Compound & Symmetry & Case & Method & Remark & Shortest Cu–Se separation, defect charge +3 [Å] & Distance of the Cu atom from the lattice site, charge +3 [Å] & Shortest Cu–Se separation, defect charge +2 [Å] & Distance of the Cu atom from the lattice site, charge +2 [Å] & Shortest Cu–Se separation, defect charge -1 [Å] & Distance of the Cu atom from the lattice site, charge -1 [Å] \\
\hline
orthorhombic Sb2Se3 & Pnma & Cu on Sb's site, on the 4c site with 5 Se neighbours at a mean 2.84 Å & DD-RSH-CAM & this charge state isn't settled & 2.54 & 1.76 & 2.48 & 1.76 & 2.49 & 0.49 \\